DFT results

[ωB97X-D3(BJ)] gaseous Ta(CF3)F4⁺, doublet, cation of: tetrafluoro(trifluoromethyl)tantalum: zero point energy (ZPE) = 0.614 eV
[LAK on r2SCAN geometries] GaN (space group P63mc) doped with 1.2×10²¹ cm⁻³ Ge (2.78% of the Ga sublattice), periodic neutral impurities, r2SCAN lattice of the undoped host, spin-orbit coupling neglected (remark: not checked against measurements): penetration of the Fermi level into the rigid conduction band of the undoped host filled with as many electrons = 1.299 eV, Fermi-level DOS of the undoped crystal in the rigid-band approximation (RBA) at the same electron density n = 2e+21 per eV per cm³
[HSE06-D3//r2SCAN+rVV10] MeSO3H adsorbed on bare monoclinic WO3(001), molecularly adsorbed at 0.92 per nm² (remark: not checked against measurements): E_ads (negative for stable adsorption) = -1.28 eV
[BEEF-vdW on rescaled rev-vdW-DF2 geometries] single Mo_Si defect 1.9 Å beneath the Si-terminated PtSi(011) surface, c > a > b cell setting (remark: the same calculation in rev-vdW-DF2 missed its lab check on pure metals): energy to replace one silicon atom with molybdenum using the elemental solids as reservoirs = 2.42 eV, segregation energy ΔE_seg referenced to a like site 5.1 Å beneath the surface (negative values favour this site) = -0.64 eV
[optB88-vdW//r2SCAN+rVV10] clean TiN(100), reaction RuO4 → RuO3* + O* at a full inhibitor layer of pyridine (bound by pyridine → C5H4N* + ½ H2; 4.5 per nm²), less one molecule per cell,, 1.78 nm² of surface per supercell (remark: not checked against measurements; its electronic state is in doubt): TS energy relative to separated reactants = -4.67 eV, Ea from the adsorbed state = 0.36 eV, inhibitor-induced shift in transition-state energy (inhibited minus uninhibited surface, each at its best site) = 1.39 eV, final-state energy with products adsorbed, relative to reactants at infinite separation = -4.94 eV
[transition-state theory on r2SCAN+rVV10 (no better than guessing on published processes)] bare TiN(100) vs. amorphous SiO2 (4.1 OH nm⁻²), initial uptake of MoOCl4 after the inhibitor trimethoxy(propyl)silane (100 Pa; a layer with a one-molecule gap in each cell wherever it stays), precursor pressure at the surface 10 Pa (remark: this method missed its lab check on sticking probabilities; first steps on ideal surfaces, not a film's selectivity; one patch of a glass that a learned potential made; the slab has a lower form; this approach missed its lab check on selectivity; uptake on TiN(100) may be too high): orders of magnitude in uptake-rate ratio, TiN(100) over SiO2, at 250 °C = 1.2, orders of magnitude in uptake-rate ratio, TiN(100) over SiO2, at 400 °C = 1.8, orders of magnitude in uptake-rate ratio, TiN(100) over SiO2, at 550 °C = 2.3
[r2SCAN on r2SCAN+rVV10 geometries] bare NiSi(010), in the setting Pnma, whose b is the shortest axis, surface Si atom (bonded to 4 Ni and Si, and to O of the adsorbate; 0.1 Å above the adsorbate-free surface's top heavy atom) beside reacted AlMe2(OiPr) (split into C4H10AlO (on Ni and Si) and CH3 (on Si)), coverage 0.44 per nm² (remark: the thin slab distorts; the surface is metastable, as it has a lower form; other products may be lower): Bader atomic charge q(Si) in the electronic ground state = 0.91 e, Q_Bader of Si (final state, incl. core-hole charge) = 0.22 e
[a collision-limit estimate on ωB97M(2)//PBE0-D3(BJ)] gas-phase reaction Ta(NEt)Br3 → Ta(NEt)Br2 + Br (remark: not checked against measurements): log10 of the upper limit to the high-pressure-limit rate constant (s⁻¹) at 200 °C = -28.0, log10 of the upper limit to the high-pressure-limit rate constant (s⁻¹) at 300 °C = -20.1, log10 of the upper limit to the high-pressure-limit rate constant (s⁻¹) at 400 °C = -14.5
[r²SCAN] amorphous In-Ga-Zn oxide (In:Ga:Zn = 10:1:1), O atom (bonded to 3 In; 3.79 Å from the defect) at interstitial H (charge -1; as H on metal; nearest metals In at 1.8 Å, In at 2.7 Å, In at 2.7 Å, In at 3.1 Å and In at 3.1 Å) (remark: such values missed their lab check; a learned potential made the glass; usually not the lowest form at this charge): oxygen-17 quadrupolar coupling C_Q = 4.88 MHz, quadrupole asymmetry parameter η = 0.44
[r²SCAN] amorphous-phase InGaZnO4, In atom (bonded to 6 O; 3.35 Å from the defect) at an O vacancy holding one H (charge -1; as H on metal; the missing O was bonded to 2 Ga and 1 Zn; nearest metals Ga at 1.9 Å, Zn at 2.5 Å, Ga at 2.9 Å, Ga at 3.1 Å and In at 3.6 Å) (remark: not checked against measurements; a learned potential made the glass; metals trap two of the electrons, and in HSE06 such forms are almost never as stable as charge +1; includes a lasting rearrangement of the glass; without the cell's charged background, about 0.2 eV higher per unit of positive charge; with the core hole its sign may differ): In 1s XPS binding energy shift (initial-state approximation) referenced to the mean of all In sites in the defect-free film = 0.11 eV, initial-state In 1s core-level binding energy shift relative to the same atom in the defect-free structure = 0.40 eV
[r2SCAN+rVV10 with HSE06 band edges] h-BN [P63/mmc, No. 194], point defect Pd_i (remark: a lower state may be missing; a charge may not be stable): highest thermodynamically stable charge state = 2 e
[PBEsol on HSE06 geometries] monoclinic HfO2 [P21/c], N on O's site next to a vacancy of O, charge 0, spin 1/2, on the O site with 4 Hf at a mean 2.20 Å and the O site with 3 Hf at a mean 2.08 Å, about C1 symmetry, nucleus: Hf with 6 O at 2.06 to 2.25 Å and 1 N at 2.19 Å, 6.16 Å from the atom with the most spin (remark: hardly checked against measurements for such a metal; the orbital term is left out, and may be large; the isotropic part lacks core polarization): ¹⁷⁷Hf Fermi contact hyperfine interaction = 21.0 MHz, axial part (A∥ − A_iso)/2 of the ¹⁷⁷Hf hyperfine tensor = 0.92 MHz
[r2SCAN+rVV10] Zn and Si co-doped wurtzite GaN (8.33% and 8.33% of cation sites, respectively), fully relaxed Ga40Zn4Si4N48 supercell, one special quasi-random structure: crystallographic density = 5.941 g/cm^3, effective polar phonon frequency for E ⊥ c = 551 1/cm, effective polar phonon frequency along c = 528 1/cm
[HSE06-D3(BJ)//r2SCAN+rVV10 with a ωB97M-V cluster correction] hydrogen-passivated Si(100)-2×1 surface with one hydrogen atom on each dimer atom, etch step (*Si)SiBr3 + HBr(g) → *SiH + SiBr4(g) (HBr breaking the last Si-Si back bond; once the site has reacted with 2 HBr), simulation box with 1.18 nm² in-plane area (remark: not checked against measurements; may include the relief of strain in an etched pit): ΣE(isolated products) − ΣE(isolated reactants) = -0.70 eV, reaction energy from separated reactants to adsorbed products = -1.30 eV, energy required to desorb the volatile reaction product = 0.60 eV
[B2GP-PLYP-D3(BJ)//ωB97X-D3(BJ)] gas-phase ion-pair formation e⁻ + ZnMe(OMe) → Zn(OMe)⁻ + CH3⁺ + e⁻ (remark: not checked against measurements): minimum energy thermochemically required for the reaction at 0 K = 11.31 eV
[B3LYP-D4/C-PCM] the fourth transition state in the aqueous cleavage of the Si-Si bond of SiH(OSiH3)(SiH3)-SiH3 (a cluster model of silicon's native oxide) by F⁻, 3 further explicit waters, etchant at 1 mol/L, associative path; at this point: H transfer: distance between the central Si and the leaving Si = 4.210 angstrom, unsigned wavenumber of the imaginary mode = 983 1/cm